* w-AlN(0001) capacitor with IrO2-terminated SrIrO3(001) electrodes under short-circuit boundary conditions, 8 cation planes thick, cubic perovskite SrIrO3 strained to fit the film, single domain, at the interface that the polarization points toward: r2SCAN+rVV10 (remark: not checked against measurements; an electrode reconstructed; an interface reacted) interface distance d from the film's terminal cations to the electrode's first atomic layer 2.09 Å, buckling Δz of the first electrode plane 3.74 Å, σ_Bader (electrode half next to the interface) -8.79 e/nm², ⟨q_Bader⟩ of the film's outermost N atoms -2.20 e, maximum protrusion of film nitrogen beyond the film's outermost cations 2.73 Å